First-principles data

Zn₂Sr (Imma) / r2SCAN meta-GGA / electron phonon coupling lambda 0.51 / three lowest branches share of lambda 40 % / superconducting temperature 0.75 K / superconducting temperature anisotropic 0.82 K / superconducting temperature by McMillan's formula 0.87 K / superconducting temperature by Allen and Dynes formula 0.89 K
gallium metaphosphate (GaP₃O₉) (P2₁/c) / r2SCAN meta-GGA / mean on site force constant (Ga) 295 N/m / mean on site force constant (P) 1056 N/m / mean on site force constant (O) 411 N/m
ordered Ga₀.₂₅Al₀.₇₅P (P4̄3m), for T = 300 K / r2SCAN meta-GGA / cubic forces at classical thermal displacements percent of harmonic 15 / four phonon percent of heat carrying phonons scattering 6 / tunnelling percent of conductivity 1
tantalum dioxide (TaO₂) (I4₁/a) / r2SCAN meta-GGA / highest polar longitudinal frequency 774 cm-1
ScCo₃Sr₆O₁₂ (P1) / r2SCAN+U (remark: has imaginary modes) / most imaginary phonon frequency -78 cm-1 / highest phonon frequency 624 cm-1 / highest longitudinal phonon frequency at gamma 620 cm-1
Lu2Ru2O7 (Fd-3m), at 300 K / r2SCAN meta-GGA / frequency below which heat is carried (50%) 50 cm-1 / frequency below which heat is carried (90%) 206 cm-1
SnGaCuSe₄ (I4̄), electrons / HSE06+SOC / highest power factor over relaxation time (with a coefficient of at least 100 microvolt per K, 300 K) 1.6 ×10¹⁰ W/(m K² s) / highest power factor over relaxation time (with a coefficient of at least 100 microvolt per K, 600 K) 14 ×10¹⁰ W/(m K² s)
PbNi(SeO3)2 (Cmc21), at 300 K / r2SCAN+U / frequency below which heat is carried in 100 nm grains (50%) 51 cm-1 / frequency below which heat is carried in 100 nm grains (90%) 274 cm-1
barium indate (Ba₂In₂O₅) (I4̄2m) / r2SCAN meta-GGA / mean longitudinal polar phonon 49 meV
HgGeSe (Pmn2₁) / r2SCAN meta-GGA / powder d 28.8 pm/V / largest d with pump and harmonic polarised alike 62.2 pm/V / Miller ratio 0.014 pm/V
K₂CdN₁₂ (C2/m), holes / r2SCAN+SOC / Seebeck coefficient at 900 K (doping 1e+18 per cm³) 813 μV/K / Seebeck coefficient at 900 K (doping 1e+19 per cm³) 615 μV/K / Seebeck coefficient at 900 K (doping 1e+20 per cm³) 417 μV/K / Seebeck coefficient at 900 K (doping 1e+21 per cm³) 219 μV/K
Al₂K₂O₃F₂ (C2/m) / r2SCAN meta-GGA / highest polar longitudinal frequency 1022 cm-1